DFT results

## Ru2TiGe (space group P4/mmm)
r2SCAN results
Ru 4d PDOS at E_F (states/eV/Ru atom): 0.027
Ti 3d PDOS at E_F (states/eV/Ti atom): 0.051
Ge 4s PDOS at E_F (states/eV/Ge atom): 0.017
Ge 4p PDOS at E_F (states/eV/Ge atom): 0.014

## Pr3Ni4Ge4 (space group Immm)
r2SCAN results
Pr 5d PDOS at E_F (states/eV/Pr atom): 0.75
Ni 3d PDOS at E_F (states/eV/Ni atom): 0.69
Ge 4s PDOS at E_F (states/eV/Ge atom): 0.040
Ge 4p PDOS at E_F (states/eV/Ge atom): 0.53

## EuAu (space group Pnma)
r2SCAN results
Eu 5d PDOS at E_F (states/eV/Eu atom): 0.66
Eu 4f PDOS at E_F (states/eV/Eu atom): 0.38
Au 5d PDOS at E_F (states/eV/Au atom): 0.040

## Ni4(PO4)3 (space group I-42d)
r²SCAN+U results
Ni 3d PDOS at E_F (states/eV/Ni atom): 0.44
P 3p PDOS at E_F (states/eV/P atom): 0.011
O 2p PDOS at E_F (states/eV/O atom): 0.41

## YRuAl5 (space group P4/mmm)
r2SCAN results
Y 4d PDOS at E_F (states/eV/Y atom): 0.43
Ru 4d PDOS at E_F (states/eV/Ru atom): 0.52
Al 3p PDOS at E_F (states/eV/Al atom): 0.22

## HfCu4Al8 (space group I4/mmm)
r2SCAN results
Hf 5d PDOS at E_F (states/eV/Hf atom): 0.88
Cu 3d PDOS at E_F (states/eV/Cu atom): 0.061
Al 3p PDOS at E_F (states/eV/Al atom): 0.17

## CaMgAu4 (space group P6/mmm)
r2SCAN results
Ca 3d PDOS at E_F (states/eV/Ca atom): 0.34
Au 5d PDOS at E_F (states/eV/Au atom): 0.058

## IrAgIn4 (space group I4/mcm)
r2SCAN results
Ir 5d PDOS at E_F (states/eV/Ir atom): 0.62
Ag 4d PDOS at E_F (states/eV/Ag atom): 0.081
In 5s PDOS at E_F (states/eV/In atom): 0.11
In 5p PDOS at E_F (states/eV/In atom): 0.40

## V2W2Al (space group C2/m)
r2SCAN results
V 3d PDOS at E_F (states/eV/V atom): 0.91
W 5d PDOS at E_F (states/eV/W atom): 0.30
Al 3p PDOS at E_F (states/eV/Al atom): 0.13

## La2MgPd4Sn3 (space group P-4m2)
r2SCAN results
La 5d PDOS at E_F (states/eV/La atom): 0.81
La 4f PDOS at E_F (states/eV/La atom): 0.081
Pd 4d PDOS at E_F (states/eV/Pd atom): 0.24
Sn 5s PDOS at E_F (states/eV/Sn atom): 0.033
Sn 5p PDOS at E_F (states/eV/Sn atom): 0.54

## Sc6PdAs2S3 (space group C2/m)
r2SCAN results
Sc 3d PDOS at E_F (states/eV/Sc atom): 0.73
Pd 4d PDOS at E_F (states/eV/Pd atom): 0.10
As 4s PDOS at E_F (states/eV/As atom): 0.003
As 4p PDOS at E_F (states/eV/As atom): 0.065
S 3p PDOS at E_F (states/eV/S atom): 0.047

## Ti3Co4Ga (space group R-3m)
r2SCAN results
Ti 3d PDOS at E_F (states/eV/Ti atom): 0.38
Co 3d PDOS at E_F (states/eV/Co atom): 0.14
Ga 4s PDOS at E_F (states/eV/Ga atom): 0.013
Ga 4p PDOS at E_F (states/eV/Ga atom): 0.19

## Sc6SiTe3Se2 (space group C2/m)
r2SCAN results
Sc 3d PDOS at E_F (states/eV/Sc atom): 0.92
Si 3p PDOS at E_F (states/eV/Si atom): 0.046
Te 5s PDOS at E_F (states/eV/Te atom): 0.003
Te 5p PDOS at E_F (states/eV/Te atom): 0.070
Se 4p PDOS at E_F (states/eV/Se atom): 0.041

## La2RhPt3Ge4 (space group P-4m2)
r2SCAN results
La 5d PDOS at E_F (states/eV/La atom): 0.64
La 4f PDOS at E_F (states/eV/La atom): 0.084
Rh 4d PDOS at E_F (states/eV/Rh atom): 0.83
Pt 5d PDOS at E_F (states/eV/Pt atom): 0.30
Ge 4s PDOS at E_F (states/eV/Ge atom): 0.053
Ge 4p PDOS at E_F (states/eV/Ge atom): 0.34

## Ag2ZnGa (space group Fm-3m)
r2SCAN results
Ag 4d PDOS at E_F (states/eV/Ag atom): 0.038
Zn 3d PDOS at E_F (states/eV/Zn atom): 0.004
Ga 4s PDOS at E_F (states/eV/Ga atom): 0.072
Ga 4p PDOS at E_F (states/eV/Ga atom): 0.35

## MnPd2Pt9 (space group P4/mmm)
r2SCAN results
Mn 3d PDOS at E_F (states/eV/Mn atom): 0.23
Pd 4d PDOS at E_F (states/eV/Pd atom): 1.55
Pt 5d PDOS at E_F (states/eV/Pt atom): 1.29

## Sc3AlC4 (space group Immm)
r2SCAN results
Sc 3d PDOS at E_F (states/eV/Sc atom): 0.25
Al 3p PDOS at E_F (states/eV/Al atom): 0.030
C 2p PDOS at E_F (states/eV/C atom): 0.21

## LiYbBi (space group Pnma)
r²SCAN+rVV10 results
Yb 5d PDOS at E_F (states/eV/Yb atom): 0.11
Yb 4f PDOS at E_F (states/eV/Yb atom): 0.50
Bi 6s PDOS at E_F (states/eV/Bi atom): 0.002
Bi 6p PDOS at E_F (states/eV/Bi atom): 0.035

## ScAu6Si2 (space group P4/mmm)
r2SCAN results
Sc 3d PDOS at E_F (states/eV/Sc atom): 0.72
Au 5d PDOS at E_F (states/eV/Au atom): 0.083
Si 3p PDOS at E_F (states/eV/Si atom): 0.20

## AuGe3Te4 (space group Imm2)
r²SCAN+rVV10 results
Au 5d PDOS at E_F (states/eV/Au atom): 0.24
Ge 4s PDOS at E_F (states/eV/Ge atom): 0.083
Ge 4p PDOS at E_F (states/eV/Ge atom): 0.15
Te 5s PDOS at E_F (states/eV/Te atom): 0.015
Te 5p PDOS at E_F (states/eV/Te atom): 0.32

## Ca2InAl (space group P4/mmm)
r2SCAN results
Ca 3d PDOS at E_F (states/eV/Ca atom): 0.34
In 5s PDOS at E_F (states/eV/In atom): 0.041
In 5p PDOS at E_F (states/eV/In atom): 0.43
Al 3p PDOS at E_F (states/eV/Al atom): 0.58

## Pd3AuSn2 (space group P-3m1)
r2SCAN results
Pd 4d PDOS at E_F (states/eV/Pd atom): 0.26
Au 5d PDOS at E_F (states/eV/Au atom): 0.093
Sn 5s PDOS at E_F (states/eV/Sn atom): 0.21
Sn 5p PDOS at E_F (states/eV/Sn atom): 0.34

## PbS (space group Pm-3m)
r2SCAN results
Pb 6s PDOS at E_F (states/eV/Pb atom): 0.036
Pb 6p PDOS at E_F (states/eV/Pb atom): 0.071
S 3p PDOS at E_F (states/eV/S atom): 0.26

## Y3Rh7Zn2 (space group R-3m)
r2SCAN results
Y 4d PDOS at E_F (states/eV/Y atom): 0.45
Rh 4d PDOS at E_F (states/eV/Rh atom): 0.67
Zn 3d PDOS at E_F (states/eV/Zn atom): 0.022